Within RPBE, the bcc V(110) / hcp Ru(0001) junction (listed from the bottom up, strained by up to 2.5%, close-packed rows parallel) (remark: the same calculation in r2SCAN missed its lab check; an idealized interface) is found to have a V/Ru work of adhesion, V lower and Ru upper of 4.95 J m-2.